{"compound": "copper", "space_group": "Fm-3m, no. 225", "system": "Zn-F pair (Zn on Cu's site and F on Cu's site), supercell size 108 sites, actual separation 4.33 Å, lattice-site separation 4.37 Å, 1 shared neighboring host atom", "method": "DFT-r2SCAN", "shortest F-Cu interatomic distance [Å]": 2.23, "F off-site displacement [Å]": 0.42}